Calculated properties

Q: What does DFT (PBE) give for monoclinic NiS4V2 [C2/m, monoclinic] (+1.12% shear strain between [100] and [010])?
A: The ⟨dNN⟩ is 2.326 angstrom, the minimum first-shell coordination distance d_min of V is 2.300 angstrom and the maximum first-shell V–neighbour separation r_max is 2.861 angstrom.

Q: What does MACE-MPA-0+D3(BJ) (machine-learned potential) give for TaNbAs2 [Imm2] (+0.8% biaxial strain in the (100) plane)?
A: The volume is 17.1 Å³/atom.

Q: What does DFT (PBE) give for monoclinic MgO2Zn [Cm, monoclinic] (-2% uniaxial strain along [100])?
A: The volume is 12.2 Å³/atom.

Task: estimate the DFT-LDA result for hexagonal C2NbTi [P6_3mc, hexagonal].
Answer: E_f -0.23 eV/atom

Q: What does revPBE give for cubic Co2Nb [Fd-3m, cubic]?
A: The DOS within ~0.2 eV of EF is 1.559 states/eV per atom.

Task: estimate the DFT (PBE) result for orthorhombic Cu3Ni3Sn2 [Pmm2, orthorhombic] (+0.5% biaxial strain in the (001) plane) (remark: doubtful).
Answer: strain perpendicular to the (001) plane -0.646 %

Q: What does HSE06@PBE give for trigonal HfS2Se6Sn3 [P3m1, trigonal]?
A: The calculated minimum vertical band gap is 1.560 eV.

Q: What does DFT (PBEsol) give for trigonal Ga2PSb [P3m1, trigonal]?
A: The DOS within ~0.2 eV of EF is 0.051 states/eV per atom, the modulus of rigidity (Hill average) is 35.73 GPa, the VRH-averaged elastic modulus E is 89.83 GPa, the elastic tensor component C11 is 111.5 GPa, the elastic tensor component C12 is 41.12 GPa and the elastic tensor component C13 is 27.46 GPa.

Q: What does MEAM (force field) give for monoclinic CoFe4Mn3 [C2/m, monoclinic]?
A: The volume is 11.8 Å³/atom.

Experiment gives AlSb (F-43m) a static permittivity of 11.5.
Q: What does DFT (PBE) give for wurtzite AlSb [P63mc] (remark: doubtful)?
A: The static dielectric constant is 13.0.

Task: estimate the Stillinger-Weber (force field) result for Zn5S3SeTe [R3m] (-1.2% biaxial strain in the (0001) plane).
Answer: E_strained − E_unstrained 3.905 meV per atom and average of the two in-plane principal stresses (tension taken as positive) -2.321 GPa

Q: What does r2SCAN meta-GGA give for PbAl2ZrO6 [P4/mmm]?
A: The calculated VBM–CBM gap is 2.11 eV.

Task: estimate the PET-OMat-S (machine-learned potential) result for orthorhombic MoO4S [Cmmm, orthorhombic] (remark: doubtful: it relaxed to a cell whose proportions differ from the given one's by over 8%).
Answer: bulk elastic modulus 180 GPa

Task: estimate the WC result for rhombohedral CHf2N3Ti2 [R3m, rhombohedral] (+2% biaxial strain in the (0001) plane).
Answer: DOS within ~0.2 eV of EF 0.385 states/eV per atom

Q: What does DFT (PBE) give for MnFeNi [Cm] (+1.5% uniaxial strain along [010], other dimensions held)?
A: The ⟨dNN⟩ is 2.457 angstrom, the minimum first-shell coordination distance d_min of Fe is 2.442 angstrom and the maximum first-shell Fe–neighbour separation r_max is 2.543 angstrom.

Task: estimate the DFT-LDA result for La2FeCoSi2 [P-4m2] (-1.5% biaxial strain in the (100) plane).
Answer: calculated VBM–CBM gap 0.00 eV